First-principles data

At the DFT-r2SCAN level, a (010)-oriented In$_3$GeO$_6$ surface (space group Cmc2$_1$) shows a surface energy of 0.48 J/m².

According to BEEF-vdW, SnHf$_3$ (space group I4/mmm) has a magnetic moment of 0.00 μB per atom.